Calculated properties

Within DFT (r2SCAN), Lu₂Mn₁₂P₇ (P6̄, #174) is found to have a volume of 14 Å³ per atom. Sr₃Ga₂As₄ (C2/c, #15) was studied in hybrid DFT (HSE06), where its theoretical least direct gap equals 1.46 eV and its theoretical band gap with spin-orbit coupling equals 1.31 eV.